First-principles data

compound & system & functional & remark & reaction energy to the adsorbed products, relative to the separated reactants [eV] \\
\hline
amorphous HfO$_2$ with 6.7 OH per 100 Å² of surface & reaction [C6H5O3P]H* + Hf(NMe2)4 → [C6H5O3P]Hf(NMe2)3* + HNMe2 (Hf(NMe2)4 = tetrakis(dimethylamido)hafnium) at a full inhibitor layer of phenylphosphonic acid (bound by PhPO3H2 + OH* → PC6H5O3* + H* + H2O; 3.3 per nm²), 1.19 nm² periodic slab model & ωB97M-V//r2SCAN+rVV10 & not checked against measurements; one patch of a glass that a learned potential made & -1.09 \\